| compound | symmetry | case | theory | remark | result |
|---|---|---|---|---|---|
| Ti3Te2Se | R32 | - | DFT (r2SCAN) | without LO-TO splitting | highest-frequency Γ mode without LO–TO splitting 284 cm^-1 |
| TiNb2C2 | Immm | - | PET-MAD-S 1.6 (machine-learned potential) | without LO-TO splitting | highest-frequency Γ mode without LO–TO splitting 629 cm^-1 |
| Nb2VMn3 | P4/mmm | +3% biaxial strain in the (110) plane | hybrid DFT (HSE06) | - | cell volume per atom 13.8 Å3/atom |
| Pb4MgS5 | R-3m | - | DFT-PBEsol | - | lowest zone-centre optic mode frequency (negative when imaginary) 34.93 cm^-1 |